First-principles data

amorphous SiO2 with 4.1 OH per nm², carrying the product of O-H* + RuCpEt(CO)2 → O-Ru(C5H5)(CO)2* + C2H6, reaction Ru(C5H5)(CO)2* + H2 → RuH(C5H5)(CO)2* + H* (with that H on an atom that held the fragment, and then RuC7H6O2 leaves to the gas), 1.45 nm² supercell / r²SCAN+rVV10 (remark: one patch of a glass that a learned potential made; the precursor's own reaction is doubtful; the slab has a lower form) / Bader charge of the reacting O atom at the transition state -1.54 e / Bader charge of the reacting Ru atom at the transition state 0.94 e
breakdown of CH₃CH already adsorbed on Al/Ni-terminated NiAl(110) into CH₃* and CH* / harmonic transition-state theory on RPBE//rev-vdW-DF2 / log10 of the forward rate constant in s⁻¹ (200 °C) 1.4 / log10 of the forward rate constant in s⁻¹ (300 °C) 3.5 / log10 of the forward rate constant in s⁻¹ (400 °C) 4.9 / log10 of the backward rate constant in s⁻¹ (300 °C, per site at unit coverages) 4.6
amorphous indium gallium oxide with an atomic In:Ga ratio of 1:5, O atom (bonded to 2 In and 1 Ga; 3.49 Å from the defect) at an O vacancy (charge 0; the missing O was bonded to 2 In and 2 Ga; nearest metals In at 2.0 Å, In at 2.0 Å, Ga at 2.1 Å, Ga at 2.5 Å and Ga at 3.1 Å) / LAK on r²SCAN geometries (remark: such values missed their lab check; a learned potential made the glass) / quadrupole coupling C_Q of ¹⁷O 4.74 MHz
a-InGaZnO₄ at a low density of 5.24 g/cm³, Zn atom (bonded to 4 O; 2.42 Å from the defect) at interstitial H (charge -1; as a hydroxyl; nearest metals Zn at 2.4 Å, Zn at 2.4 Å, Ga at 2.7 Å, In at 3.0 Å and Zn at 3.4 Å) / DFT (r2SCAN) (remark: such values missed their lab check; a learned potential made the glass; metals trap two of the electrons, and in HSE06 such forms are almost never as stable as charge +1; includes a lasting rearrangement of the glass) / quadrupole coupling C_Q of ⁶⁷Zn -18.7 MHz / field-gradient asymmetry η 0.83
gas-phase reaction Al(iPr-amd)Cl2 → Al(CH3)Cl2 + CH3CH(CH3)NC(CH3)NCHCH3, iPr-amd: N,N'-diisopropylacetamidinate / r²SCAN-D4//PBE0-D3(BJ) (remark: not checked against measurements) / reaction enthalpy at 298 K 288.0 kJ/mol
S diffusion in fcc Rh (bulk) / DFT-PBEsol (remark: the same calculation in r2SCAN missed its lab check) / energy of the substitutional S above the most stable state of S there 0.00 eV / energy of the pair of substitutional S and a vacancy on Rh sites above the most stable state of S there 1.40 eV / energy of the S interstitial or interstitialcy above the most stable state of S there 1.03 eV
the reaction AlH(Cp)* → AlH* + (Cp)* on Al-terminated γ-TiAl(110) / harmonic transition-state theory on optB88-vdW//rev-vdW-DF2 (remark: the same calculation in rev-vdW-DF2 missed its lab check on barriers) / log10 of the forward rate constant in s⁻¹ (200 °C) 7.7 / log10 of the forward rate constant in s⁻¹ (300 °C) 8.6 / log10 of the forward rate constant in s⁻¹ (400 °C) 9.2 / log10 of the backward rate constant in s⁻¹ (300 °C, per site at unit coverages) 9.8
H₂O* → OH* + H* on Mo(110) already carrying 10.7 × 10¹⁴ F adatoms/cm², surface cell area 1.12 nm² / RPBE//rev-vdW-DF2 (remark: not checked against measurements; the layer has a lower arrangement that the search missed) / reaction energy (each species adsorbed separately) -0.87 eV